First-principles data

interstitial-type O defect near the boundary of non-crystalline HfO2 on non-crystalline In3GaZn2O8, 1.0 Å into the amorphous HfO2 from interface 1, bonded to 1 In + 2 O at charge +2, bonded to 1 Hf + 1 In + 1 Zn at charge -2
functional: r2SCAN
remark: one site in one model; a metastable level in HSE06; the glass itself may hold the carrier; the same calculation in HSE06 missed its lab check
0/-1 trap level above the valence band edge of amorphous In3GaZn2O8: 0.81 eV
-1/-2 trap level above the valence band edge of amorphous In3GaZn2O8: 0.45 eV

an O vacancy near the interface of amorphous Al2O3 on amorphous In3GaZn2O8, 2.3 Å into the amorphous In3GaZn2O8 from interface 1, at a site bonded to 2 Ga + 1 Zn
functional: TASK
remark: one site in one model; a metastable level in HSE06; the glass itself may hold the carrier; not converged with the cell's size; the same calculation in HSE06 missed its lab check
+1/0 trap level above the valence band edge of amorphous In3GaZn2O8: 1.31 eV